Computed values

Compound	Case	Functional	Remark	Result
amorphous Si<sub>3</sub>N<sub>4</sub> with 4.3×10¹⁴ cm⁻² NH<sub>2</sub> and 4.3×10¹⁴ cm⁻² NH	reaction N-H* + butanal → N-(butanal·H)*, 1.16 nm² cell, gas at 10 Pa	transition-state theory on r2SCAN+rVV10	this method missed its lab check on sticking probabilities; includes a surface proton's move; its edge-sharing tetrahedra may be unusually reactive; one patch of a glass that a learned potential made; the product can fall back, so it assumes a further step that takes 1 s; the slab has a lower form; with estimated vibrations	log10 of the site-normalized net reaction rate in s⁻¹ at 150 °C, with competing channels neglected -13.4; log10 of the site-normalized net reaction rate in s⁻¹ at 250 °C, with competing channels neglected -13.7; log10 of the site-normalized net reaction rate in s⁻¹ at 350 °C, with competing channels neglected -13.8; log10 of the site-normalized net reaction rate in s⁻¹ at 450 °C, with competing channels neglected -13.9
reaction Co(CO)3(NO)(g) + 9/2 SiH2Cl2(g) → CoSi2(s) + 5/2 SiCl2(g) + 3 CO(g) + 4 HCl(g) + NH3(g) + H2O(g)	-	ωB97M-V with measured sublimation enthalpies and rev-vdW-DF2's formation energy of the solid	this method missed its lab check	ΔH<sub>rxn</sub>(298 K) 1.61 eV
anatase TiO2 with 1 Be for Ti and 1 O vacancy in 8 formula units	lowest arrangement found, stress-free, space group P1, the ideal anatase cell's axes a ≤ b, single domain at 0 K and fixed strain	LDA	the same calculation in r2SCAN+rVV10 missed its lab check	large-signal ε<sub>r</sub> (E ∥ b, ±1 MV/cm) 25.1; polarisation response to a 1 MV/cm field along b, in the less polarisable sense 2.13 μC cm⁻²; energy storage density at 1 MV/cm along b, in the stiffer direction 1.06 J/cm³; induced polarization along b at 1 MV/cm for the field polarity with the larger response 2.14 μC cm⁻²; W<sub>st</sub> (1 MV/cm, E ∥ b, softer sense) 1.07 J/cm³
initially clean bixbyite In<sub>2</sub>O<sub>3</sub>(111) with 6.8 O atoms per nm² each replaced by 2 Cl	reaction O(surface) + Cl2(g) → 2 Cl(surface) + 1/2 O2(g), 1.78 nm² cell	HSE06//r2SCAN+rVV10	not checked against measurements; a rebuilt layer, which a real surface needn't reach	average ΔE of reaction over the coverage range from zero to the present coverage -0.81 eV